Computed values

| Formula | Space group | System | Theory | Atomic volume [Å³/atom] |
|---|---|---|---|---|
| BiTe3 | R3m | - | GFN1-xTB (tight binding) | 27.8 |
| La3AlB | Pm-3m | - | GGA-PBE | 29.6 |
| InSn | Cmme | - | rev-vdW-DF2 | 28.5 |
| AuAgZn6 | R-3m | - | GGA-PBEsol | 14.3 |
| La-123 (Ba2LaCu3O7) | Pmmm | - | PET-OMat-S (machine-learned potential) | 14.2 |
| In5GaAs6 | Pm | biaxial ε∥ = +1.5%, (010) plane | GGA-PBE | 29.1 |
| Pb3ZrTi2O9 | Cmm2 | - | GGA-PBEsol | 13.2 |
| GeSi5 | Cmc2_1 | - | SevenNet-l3i5 (machine-learned potential) | 22.6 |